Calculated properties

1. interstitial H in amorphous In2O3 (in cells of 150 atoms): DFT-HSE06 (remark: a learned potential made the glass; not checked against measurements; the RPA puts such levels lower in energy; some of its traps are shallow in r2SCAN, and may ionise in a larger cell) transition energy E(+1/-1), standard deviation over sites 0.34 eV, SD of the (+1/-1) CTL over sites, with any downhill hop taken in both charge states 0.32 eV
2. O-site vacancy in a low-density amorphous InGaZnO<sub>4</sub> model (5.24 g/cm³): DFT-HSE06 (remark: a learned potential made the glass; not checked against measurements; the RPA puts such levels lower in energy) transition energy E(+2/0), standard deviation over sites 0.40 eV, SD of the (+2/0) CTL over sites, with any downhill hop taken in both charge states 0.23 eV